{"compound": "α-GeTe", "space_group": "R3m, no. 160", "system": "Rh-for-Ge substitution (Rh_Ge)", "method": "DD-RSH-CAM", "remark": "this charge state isn't settled", "distance from the Rh atom to its nearest neighbour, Ge (charge -3) [Å]": 2.42, "displacement of the Rh atom from the lattice site (charge -3) [Å]": 2.93}